- free-standing HfO2 slab (parent phase: monoclinic P21/c, orientation: (110), cation layers: 8), H2O uptake: 3 per 38 Å² per face: one-shot HSE06 on r2SCAN+rVV10 orbitals and geometries (remark: not checked against measurements; sensitive to the arrangement of H; the k-mesh can miss a band edge) energy from the valence band maximum to the vacuum level (average of both surfaces) 6.90 eV, electron affinity averaged over both surfaces 0.94 eV, calculated E_gap (counting any surface states) 5.96 eV
- a free-standing (101) film of 5 cation layers cut from tetragonal (P42/nmc) ZrO2, indexed on a 3.6 × 3.6 × 5.2 Å cell, with 3 NH3 taken up on each face per 45 Å² cell: one-shot HSE06 on r2SCAN+rVV10 orbitals and geometries (remark: this method missed its lab check; it may have no barrier to the lower form; sensitive to the arrangement of H; only metastable; the k-mesh can miss a band edge) E_vac − E_VBM(bulk) averaged over both surfaces 6.27 eV